PET-OMAD-S+D3(BJ) (machine-learned potential) run on zinc-blende CdSe in F-43m finished: v_L (polycrystal) = 3.574 km/s, transverse acoustic velocity v_T in polycrystalline form = 1.528 km/s, θ_D^el = 170.8 K [experiment: CdSe (P63mc): longitudinal speed of sound 3.86 km/s (single crystal, 300 K, piezoelectrically active mode), Debye temperature 181 K; CdSe (hexagonal, class 6mm, P63mc): transverse speed of sound 1540 m/s (piezoelectrically stiffened shear mode v4D)]
GGA-PBEsol run on ordered AlP0.2As0.8 in Imm2 finished: v_L (polycrystal) = 6.121 km/s, transverse acoustic velocity v_T in polycrystalline form = 3.429 km/s, θ_D^el = 402.8 K
PET-OMat-S (machine-learned potential) run on InGaAlAs3 in Pm finished: v_L (polycrystal) = 4.618 km/s, transverse acoustic velocity v_T in polycrystalline form = 2.635 km/s, θ_D^el = 296.1 K
MACE-MPA-0+D3(BJ) (machine-learned potential) run on In3Al3Sb2P2As2 in Cm finished: v_L (polycrystal) = 4.679 km/s, transverse acoustic velocity v_T in polycrystalline form = 2.383 km/s, θ_D^el = 267.8 K
MACE-MPA-0 (machine-learned potential) run on 3C-SiC in F-43m finished: v_L (polycrystal) = 11.66 km/s, transverse acoustic velocity v_T in polycrystalline form = 7.099 km/s, θ_D^el = 1064 K [experiment: longitudinal speed of sound 11.2 km/s (cubic), Debye temperature 1200 K (3C, 300 K); SiC (phase not stated): transverse speed of sound 7485 m/s (ceramic)]
PET-OMAD-S (machine-learned potential) run on InGa4AlN6 in P3 finished: v_L (polycrystal) = 7.060 km/s, transverse acoustic velocity v_T in polycrystalline form = 3.933 km/s, θ_D^el = 572.3 K
GGA-PBEsol run on Zn2SnSiO6 in R3 finished: v_L (polycrystal) = 7.488 km/s, transverse acoustic velocity v_T in polycrystalline form = 4.029 km/s, θ_D^el = 624.4 K
GGA-PBE run on cubic antiperovskite Ca3GeO (remark: doubtful) finished: v_L (polycrystal) = 6.135 km/s, transverse acoustic velocity v_T in polycrystalline form = 3.879 km/s, θ_D^el = 456.9 K